First-principles data

crystal & symmetry & case & functional & remark & formation enthalpy [eV] \\
\hline
In$_2$SSe & Imm2 & neutral H interstitial defect, 32-atom supercell, referenced to the pure elements & rVV10 & - & 1.22 \\
C$_5$Hf$_6$ & R-3m & neutral Hf-site vacancy (site 3 of 3), 33-atom supercell, C-rich conditions & TM & doubtful: it includes the strain energy of another functional's geometry & 4.20 \\
Ni$_4$RhTa & F-43m & neutral Ni-site vacancy, 24-atom supercell, referenced to the pure elements & BLYP & doubtful: it includes the strain energy of another functional's geometry & 0.37 \\
N$_5$NbTi$_3$Zr & R3m & neutral Ti-site vacancy (site 3 of 3), 40-atom supercell, referenced to the pure elements & hybrid DFT (HSE06) & doubtful: it includes the strain energy of another functional's geometry & 2.90 \\
Ca$_6$Se$_8$Zr & Fm-3m & neutral Se-site vacancy (5-fold site), 30-atom supercell, referenced to the pure elements & DFT-PBEsol & - & 4.16 \\
Ag2TeS2Se & Cc & neutral S-on-Se antisite, 48-atom cell, from the pure elements & DFT (r2SCAN) & - & -0.03 \\
Al$_2$As$_8$Ga$_3$In$_3$ & R3m & neutral Al-on-In antisite (site 1 of 3), 64-atom supercell, referenced to the pure elements & MACE-MPA-0 (machine-learned potential) & - & -0.58 \\
GaN$_2$Ti$_3$ & P6$_3$/mmc & neutral Ga-site vacancy, 48-atom supercell, referenced to the pure elements & DFT (r2SCAN) & - & 2.94 \\
AlInNSb & P3m1 & neutral N-site vacancy, 36-atom supercell, referenced to the pure elements & DFT (r2SCAN) & - & 0.64 \\
Au$_2$K$_3$P$_2$Rb & Pm & neutral Au-on-K antisite (site 3 of 3), 32-atom supercell, referenced to the pure elements & PET-OMat-S (machine-learned potential) & - & 0.97 \\
CdCoC2O6 & R-3 & neutral Cd-on-Co antisite, 40-atom cell, from the pure elements & optPBE-vdW & doubtful: it includes the strain energy of another functional's geometry & -0.31 \\
YIn7 & Fm-3m & neutral In vacancy (next to 10 In and 2 Y), 32-atom cell, Y-rich & r2SCAN+D3(BJ) & doubtful: it includes the strain energy of another functional's geometry & 0.42 \\